{"compound": "amorphous InGaZnO4", "system": "Ga atom (bonded to 5 O; 3.77 Å from the defect) at an O vacancy holding one H (charge +1; as H on metal; the missing O was bonded to 1 In and 3 Zn; nearest metals Zn at 1.9 Å, Zn at 2.0 Å, In at 2.0 Å, Zn at 2.8 Å and Zn at 3.3 Å)", "method": "DFT (r2SCAN)", "remark": "not checked against measurements; a learned potential made the glass; includes a lasting rearrangement of the glass; without the cell's charged background, about 0.2 eV higher per unit of positive charge; with the core hole its sign may differ", "Ga 1s binding energy shift in the initial-state approximation, relative to the Ga mean in the pristine film [eV]": -0.22, "initial-state Ga 1s core-level binding energy shift relative to the same atom in the defect-free structure [eV]": -0.06}
{"compound": "non-crystalline In–Ga–Zn oxide with [In]:[Ga]:[Zn] = 1:3:6", "system": "Ga atom (bonded to 4 O; 3.80 Å from the defect) at an O vacancy (charge +2; the missing O was bonded to 1 Ga and 3 Zn; nearest metals Zn at 2.0 Å, Zn at 2.5 Å, Zn at 2.7 Å, Ga at 2.8 Å and Ga at 3.1 Å)", "method": "DFT (r2SCAN)", "remark": "not checked against measurements; a learned potential made the glass; includes a lasting rearrangement of the glass; without the cell's charged background, about 0.2 eV higher per unit of positive charge; with the core hole its sign may differ", "Ga 1s binding energy shift in the initial-state approximation, relative to the Ga mean in the pristine film [eV]": -0.12, "initial-state Ga 1s core-level binding energy shift relative to the same atom in the defect-free structure [eV]": -0.19}
{"compound": "non-crystalline In-Ga oxide of metal composition In:Ga = 3:1", "system": "Ga atom (bonded to 4 O; 3.91 Å from the defect) at an O vacancy holding one H (charge +1; as H on metal; the missing O was bonded to 1 In and 2 Ga; nearest metals Ga at 2.1 Å, In at 2.3 Å, Ga at 2.7 Å, Ga at 3.3 Å and In at 3.5 Å)", "method": "DFT (r2SCAN)", "remark": "not checked against measurements; a learned potential made the glass; without the cell's charged background, about 0.2 eV higher per unit of positive charge; with the core hole its sign may differ", "Ga 1s binding energy shift in the initial-state approximation, relative to the Ga mean in the pristine film [eV]": 0.51, "initial-state Ga 1s core-level binding energy shift relative to the same atom in the defect-free structure [eV]": -0.06}
{"compound": "non-crystalline In–Ga–Zn oxide with [In]:[Ga]:[Zn] = 1:4:1", "system": "Ga atom (neighbours O at 1.89, 1.94, 1.94 and 2.20 Å; H at 1.57 Å; nearest metal Ga at 2.86 Å; 1.57 Å from the defect) at an O vacancy holding two H (charge 0; as two H on metals; the missing O was bonded to 1 In and 2 Ga; nearest metals Ga at 2.1 Å, Ga at 2.4 Å, In at 2.5 Å, Ga at 2.9 Å and Ga at 3.3 Å)", "method": "DFT (r2SCAN)", "remark": "not checked against measurements; a learned potential made the glass; with the core hole its sign may differ", "Ga 1s binding energy shift in the initial-state approximation, relative to the Ga mean in the pristine film [eV]": 0.04, "initial-state Ga 1s core-level binding energy shift relative to the same atom in the defect-free structure [eV]": -0.16}
{"compound": "non-crystalline In–Ga–Zn oxide with [In]:[Ga]:[Zn] = 1:3:2", "system": "Ga atom (bonded to 4 O; 3.95 Å from the defect) at an O vacancy (charge 0; the missing O was bonded to 1 In, 1 Ga and 2 Zn; nearest metals Ga at 1.4 Å, Zn at 1.4 Å, In at 2.5 Å, Zn at 2.7 Å and Zn at 3.4 Å)", "method": "DFT (r2SCAN)", "remark": "not checked against measurements; a learned potential made the glass; with the core hole its sign may differ", "Ga 1s binding energy shift in the initial-state approximation, relative to the Ga mean in the pristine film [eV]": 0.17, "initial-state Ga 1s core-level binding energy shift relative to the same atom in the defect-free structure [eV]": 0.01}
{"compound": "amorphous Ga₂O₃ (a-Ga₂O₃)", "system": "Ga atom (bonded to 4 O; 2.57 Å from the defect) at interstitial H (charge -1; as a hydroxyl; nearest metals Ga at 2.5 Å, Ga at 2.6 Å, Ga at 2.6 Å, Ga at 2.7 Å and Ga at 3.0 Å)", "method": "DFT (r2SCAN)", "remark": "not checked against measurements; a learned potential made the glass; metals trap two of the electrons, and in HSE06 such forms are almost never as stable as charge +1; without the cell's charged background, about 0.2 eV higher per unit of positive charge; with the core hole its sign may differ", "Ga 1s binding energy shift in the initial-state approximation, relative to the Ga mean in the pristine film [eV]": -0.02, "initial-state Ga 1s core-level binding energy shift relative to the same atom in the defect-free structure [eV]": -0.28}
{"compound": "amorphous In-Ga-Zn oxide (In:Ga:Zn = 1:2:1)", "system": "Ga atom (bonded to 4 O; 3.06 Å from the defect) at interstitial H (charge -1; as H on metal; nearest metals Ga at 1.6 Å, Zn at 2.1 Å, Ga at 2.7 Å, Ga at 3.1 Å and Ga at 3.2 Å)", "method": "DFT (r2SCAN)", "remark": "not checked against measurements; a learned potential made the glass; usually not the lowest form at this charge; includes a lasting rearrangement of the glass; without the cell's charged background, about 0.2 eV higher per unit of positive charge; with the core hole its sign may differ", "Ga 1s binding energy shift in the initial-state approximation, relative to the Ga mean in the pristine film [eV]": 0.11, "initial-state Ga 1s core-level binding energy shift relative to the same atom in the defect-free structure [eV]": 0.20}
{"compound": "non-crystalline In-Ga oxide of metal composition In:Ga = 1:5", "system": "Ga atom (bonded to 4 O; 3.41 Å from the defect) at an O vacancy (charge 0; the missing O was bonded to 3 Ga; nearest metals Ga at 1.5 Å, Ga at 1.6 Å, Ga at 2.3 Å, In at 3.1 Å and Ga at 3.4 Å)", "method": "DFT (r2SCAN)", "remark": "not checked against measurements; a learned potential made the glass; with the core hole its sign may differ", "Ga 1s binding energy shift in the initial-state approximation, relative to the Ga mean in the pristine film [eV]": 0.12, "initial-state Ga 1s core-level binding energy shift relative to the same atom in the defect-free structure [eV]": 0.17}
{"compound": "non-crystalline Ga-Zn oxide of metal composition Ga:Zn = 1:2", "system": "Ga atom (with a share of the trapped electrons; neighbours O at 1.90, 1.92 and 1.94 Å; nearest metal Ga at 2.55 Å; 2.93 Å from the defect) at interstitial H (charge -1; as a hydroxyl; nearest metals Zn at 2.5 Å, Zn at 2.7 Å, Zn at 2.8 Å, Ga at 2.9 Å and Ga at 3.0 Å)", "method": "DFT (r2SCAN)", "remark": "not checked against measurements; a learned potential made the glass; it may ionize in a larger cell; metals trap two of the electrons, and in HSE06 such forms are almost never as stable as charge +1; without the cell's charged background, about 0.2 eV higher per unit of positive charge; with the core hole its sign may differ", "Ga 1s binding energy shift in the initial-state approximation, relative to the Ga mean in the pristine film [eV]": -0.46, "initial-state Ga 1s core-level binding energy shift relative to the same atom in the defect-free structure [eV]": -0.11}
{"compound": "amorphous Ga-Zn oxide (Ga:Zn = 5:1)", "system": "Ga atom (bonded to 4 O; 3.67 Å from the defect) at an O vacancy (charge 0; the missing O was bonded to 3 Ga; nearest metals Ga at 1.5 Å, Ga at 1.6 Å, Ga at 2.2 Å, Ga at 3.4 Å and Ga at 3.7 Å)", "method": "DFT (r2SCAN)", "remark": "not checked against measurements; a learned potential made the glass; with the core hole its sign may differ", "Ga 1s binding energy shift in the initial-state approximation, relative to the Ga mean in the pristine film [eV]": 0.34, "initial-state Ga 1s core-level binding energy shift relative to the same atom in the defect-free structure [eV]": -0.01}
{"compound": "non-crystalline In-Ga oxide of metal composition In:Ga = 1:1", "system": "Ga atom (bonded to 4 O; to 5 O without the defect; 2.65 Å from the defect) at an O vacancy holding one H (charge -1; as H on metal; the missing O was bonded to 3 In and 1 Ga; nearest metals Ga at 1.7 Å, In at 1.8 Å, In at 2.5 Å, Ga at 3.6 Å and Ga at 3.7 Å)", "method": "DFT (r2SCAN)", "remark": "not checked against measurements; a learned potential made the glass; metals trap two of the electrons, and in HSE06 such forms are almost never as stable as charge +1; without the cell's charged background, about 0.2 eV higher per unit of positive charge; with the core hole its sign may differ", "Ga 1s binding energy shift in the initial-state approximation, relative to the Ga mean in the pristine film [eV]": 0.24, "initial-state Ga 1s core-level binding energy shift relative to the same atom in the defect-free structure [eV]": 0.28}
{"compound": "non-crystalline In–Ga–Zn oxide with [In]:[Ga]:[Zn] = 4:2:3", "system": "Ga atom (bonded to 4 O; 2.75 Å from the defect) at interstitial H (charge +1; as a hydroxyl; nearest metals Ga at 2.5 Å, In at 2.5 Å, In at 2.6 Å, Ga at 2.7 Å and In at 2.8 Å)", "method": "DFT (r2SCAN)", "remark": "not checked against measurements; a learned potential made the glass; without the cell's charged background, about 0.2 eV higher per unit of positive charge; with the core hole its sign may differ", "Ga 1s binding energy shift in the initial-state approximation, relative to the Ga mean in the pristine film [eV]": -0.45, "initial-state Ga 1s core-level binding energy shift relative to the same atom in the defect-free structure [eV]": 0.16}
{"compound": "non-crystalline In–Ga–Zn oxide with [In]:[Ga]:[Zn] = 2:1:2", "system": "Ga atom (bonded to 5 O; 3.65 Å from the defect) at an O vacancy holding two H (charge +2; as one H on metal and a hydroxyl; the missing O was bonded to 1 In, 1 Ga and 2 Zn; nearest metals Zn at 1.8 Å, Zn at 2.0 Å, Ga at 2.2 Å, In at 2.9 Å and Zn at 3.3 Å)", "method": "DFT (r2SCAN)", "remark": "not checked against measurements; a learned potential made the glass; without the cell's charged background, about 0.2 eV higher per unit of positive charge; with the core hole its sign may differ", "Ga 1s binding energy shift in the initial-state approximation, relative to the Ga mean in the pristine film [eV]": 0.19, "initial-state Ga 1s core-level binding energy shift relative to the same atom in the defect-free structure [eV]": -0.07}
{"compound": "non-crystalline Ga-Zn oxide of metal composition Ga:Zn = 1:5", "system": "Ga atom (with a share of the trapped electrons; neighbours O at 1.93, 1.99, 2.01 and 2.08 Å; nearest metal Zn at 2.39 Å; 2.26 Å from the defect) at an O vacancy holding one H (charge -1; as H on metal; the missing O was bonded to 1 Ga and 3 Zn; nearest metals Zn at 1.4 Å, Zn at 1.9 Å, Zn at 2.0 Å, Ga at 2.3 Å and Zn at 3.3 Å)", "method": "DFT (r2SCAN)", "remark": "not checked against measurements; a learned potential made the glass; it may ionize in a larger cell; metals trap two of the electrons, and in HSE06 such forms are almost never as stable as charge +1; without the cell's charged background, about 0.2 eV higher per unit of positive charge; with the core hole its sign may differ", "Ga 1s binding energy shift in the initial-state approximation, relative to the Ga mean in the pristine film [eV]": -0.35, "initial-state Ga 1s core-level binding energy shift relative to the same atom in the defect-free structure [eV]": -0.23}
{"compound": "non-crystalline In–Ga–Zn oxide with [In]:[Ga]:[Zn] = 2:1:1", "system": "Ga atom (bonded to 4 O; 2.70 Å from the defect) at an O vacancy (charge +2; the missing O was bonded to 1 In and 2 Ga; nearest metals In at 2.0 Å, Ga at 2.6 Å, Ga at 2.7 Å, Zn at 3.1 Å and Zn at 3.3 Å)", "method": "DFT (r2SCAN)", "remark": "not checked against measurements; a learned potential made the glass; without the cell's charged background, about 0.2 eV higher per unit of positive charge; with the core hole its sign may differ", "Ga 1s binding energy shift in the initial-state approximation, relative to the Ga mean in the pristine film [eV]": 0.07, "initial-state Ga 1s core-level binding energy shift relative to the same atom in the defect-free structure [eV]": 0.22}
{"compound": "non-crystalline In–Ga–Zn oxide with [In]:[Ga]:[Zn] = 3:1:2", "system": "Ga atom (bonded to 5 O; 2.44 Å from the defect) at interstitial H (charge -1; as a hydroxyl; nearest metals Ga at 2.4 Å, In at 2.6 Å, Zn at 2.7 Å, In at 2.7 Å and In at 2.9 Å)", "method": "DFT (r2SCAN)", "remark": "not checked against measurements; a learned potential made the glass; metals trap two of the electrons, and in HSE06 such forms are almost never as stable as charge +1; includes a lasting rearrangement of the glass; without the cell's charged background, about 0.2 eV higher per unit of positive charge; with the core hole its sign may differ", "Ga 1s binding energy shift in the initial-state approximation, relative to the Ga mean in the pristine film [eV]": -0.16, "initial-state Ga 1s core-level binding energy shift relative to the same atom in the defect-free structure [eV]": 0.03}